formula & space group & system & functional & result \\
\hline
B3 titanium monocarbide & - & neutral C-site vacancy, 32-atom simulation cell, Ti-rich chemical potentials & MACE-MPA-0 (machine-learned potential) & formation energy E_f 0.15 eV \\
PbCd4S5(010) surface & C2/m & 3.9-Å-thick slab & WC & computed direct band gap 1.859 eV \\